| Compound | Space group | System | Functional | Remark | Result |
|---|---|---|---|---|---|
| bcc Nb | - | - | DFT (r2SCAN) | - | electronic density of states near the Fermi level (within about 0.4 eV) 1.345 states/eV per atom |
| Si<sub>4</sub>C<sub>3</sub>Ge | P-4m2 | neutral Si vacancy (next to 4 C), 32-site supercell | DFT (PBEsol) | - | electronic density of states near the Fermi level (within about 0.4 eV) 0.173 states/eV per atom |
| InGaB6N4P4 | Cm | - | DFT (PBE) | - | electronic density of states near the Fermi level (within about 0.4 eV) 0.108 states/eV per atom |
| TaNbP2 | Pmm2 | - | WC | doubtful: the average over energy may be far from the value at the Fermi level itself, and can even change the other way | electronic density of states near the Fermi level (within about 0.4 eV) 0.238 states/eV per atom |
| Ru<sub>2</sub>Rh<sub>3</sub>Co<sub>3</sub> | P3m1 | - | LDA (VWN) | - | electronic density of states near the Fermi level (within about 0.4 eV) 1.304 states/eV per atom; spin polarization near the Fermi level -14.31 %; maximum local spin moment 1.730 μ_B |
| Hf<sub>6</sub>Co<sub>3</sub>NiSi<sub>6</sub> | Cm | - | DFT (PBEsol) | - | electronic density of states near the Fermi level (within about 0.4 eV) 0.674 states/eV per atom; E<sub>mix</sub> (ref. Hf<sub>3</sub>Co<sub>2</sub>Si<sub>3</sub> and Hf<sub>3</sub>Ni<sub>2</sub>Si<sub>3</sub>, both Cmcm) 1.434 meV atom⁻¹ |
| Ga | Cmce | neutral Ga interstitial, 32-site supercell | DFT (PBE) | - | electronic density of states near the Fermi level (within about 0.4 eV) 0.297 states/eV per atom |
| Ru<sub>2</sub>Ni<sub>3</sub>PtAl<sub>6</sub> | Cm | - | SCAN | - | electronic density of states near the Fermi level (within about 0.4 eV) 0.373 states/eV per atom |
| Co<sub>2</sub>PtTiAl<sub>4</sub> | Amm2 | - | DFT (PBE) | - | electronic density of states near the Fermi level (within about 0.4 eV) 0.678 states/eV per atom |
| TaV<sub>4</sub>Mo | F-43m | Nb on the vanadium site, 1/16 substitution | rev-vdW-DF2 | doubtful: the average over energy may be far from the value at the Fermi level itself, and can even change the other way | electronic density of states near the Fermi level (within about 0.4 eV) 0.704 states/eV per atom |
| Ta<sub>2</sub>Nb<sub>4</sub>C<sub>3</sub> | C2/m | neutral Ta on the Nb site (site 1 of 2), 27-site supercell | DFT (PBEsol) | - | electronic density of states near the Fermi level (within about 0.4 eV) 0.403 states/eV per atom |
| TaNbRu6 | P4/mmm | - | vdW-DF-cx | - | electronic density of states near the Fermi level (within about 0.4 eV) 1.064 states/eV per atom |